| compound | space group | case | functional | remark | result |
|---|---|---|---|---|---|
| cobalt digermanide | C2/m | +1% biaxial strain in the (001) plane | HISS | - | density of electronic states g(E) within roughly 0.2 eV on either side of the Fermi level 0.327 states/eV per atom |
| ordered TiGe$_{0.4}$Si$_{0.6}$ | P2/m | - | WC | - | density of electronic states g(E) within roughly 0.2 eV on either side of the Fermi level 0.566 states/eV per atom |
| BaCrF$_6$ | Fm$\bar{3}$m | on the lattice of SrCrF6 | SCAN+rVV10 | - | density of electronic states g(E) within roughly 0.2 eV on either side of the Fermi level 0.964 states/eV per atom; DOS spin polarization near E$_F$ 100 %; largest local magnetic moment (spin contribution) 1.950 μB |
| Ga$_2$AlNAs$_2$ | P$\bar{3}$m1 | on the lattice of In2AlNAs2 | PBEsol | - | density of electronic states g(E) within roughly 0.2 eV on either side of the Fermi level 0.417 states/eV per atom |
| V$_4$IrNi$_3$ | R$\bar{3}$m | - | r2SCAN | doubtful | density of electronic states g(E) within roughly 0.2 eV on either side of the Fermi level 0.831 states/eV per atom; DOS spin polarization near E$_F$ -23.56 %; largest local magnetic moment (spin contribution) 1.389 μB |
| ScPdCu3Ni | R3m | +1.5% biaxial strain in the (0001) plane | r2SCAN | - | density of electronic states g(E) within roughly 0.2 eV on either side of the Fermi level 0.447 states/eV per atom; energy relative to the unstrained structure 4.648 meV/atom; ⟨σ$_∥$⟩ (tension positive) 3.667 GPa |
| B$_4$N$_2$PSb | Cm | - | PBEsol | - | density of electronic states g(E) within roughly 0.2 eV on either side of the Fermi level 0.142 states/eV per atom |
| Ag$_4$Au$_4$Al | Cm | +1% biaxial strain in the (001) plane | r2SCAN | - | density of electronic states g(E) within roughly 0.2 eV on either side of the Fermi level 0.275 states/eV per atom; energy relative to the unstrained structure 0.968 meV/atom; ⟨σ$_∥$⟩ (tension positive) 0.857 GPa |
| Fe$_2$CoNi$_5$ | Pmmm | +2.4% uniaxial strain along [001] | PBEsol | - | density of electronic states g(E) within roughly 0.2 eV on either side of the Fermi level 0.684 states/eV per atom; DOS spin polarization near E$_F$ -55.48 %; largest local magnetic moment (spin contribution) 2.773 μB; energy relative to the unstrained structure 3.249 meV/atom; applied uniaxial stress (σ > 0 for tension) 4.173 GPa |
| Ti$_3$V$_2$N$_4$ | C2/m | at 16 GPa | HSE06 | - | density of electronic states g(E) within roughly 0.2 eV on either side of the Fermi level 0.151 states/eV per atom |
| Zr2Au4Cd3 | C2/m | - | r2SCAN | - | density of electronic states g(E) within roughly 0.2 eV on either side of the Fermi level 0.417 states/eV per atom |
| rutile iridium(IV) oxide | - | +2.25% shear strain between [110] and [001] | HSE06 | - | density of electronic states g(E) within roughly 0.2 eV on either side of the Fermi level 0.378 states/eV per atom; energy relative to the unstrained structure 2.082 meV/atom; shear stress 2.839 GPa |
| Hf$_2$InN | R$\bar{3}$m | +1% uniaxial strain along [11-20] | PBEsol | - | density of electronic states g(E) within roughly 0.2 eV on either side of the Fermi level 0.384 states/eV per atom; energy relative to the unstrained structure 1.217 meV/atom; applied uniaxial stress (σ > 0 for tension) 2.202 GPa |
| Ti$_2$CoAl$_4$ | Cm | - | MS-PBEl | - | density of electronic states g(E) within roughly 0.2 eV on either side of the Fermi level 0.679 states/eV per atom |
| RuPdNi2B2 | Fmm2 | -0.8% biaxial strain in the (010) plane | optB88-vdW | doubtful: the average over energy may be far from the value at the Fermi level itself, and can even change the other way | density of electronic states g(E) within roughly 0.2 eV on either side of the Fermi level 0.496 states/eV per atom |
| ordered Mg$_{0.5}$Zn$_{0.5}$Ag | P4/mmm | - | WC | - | density of electronic states g(E) within roughly 0.2 eV on either side of the Fermi level 0.259 states/eV per atom |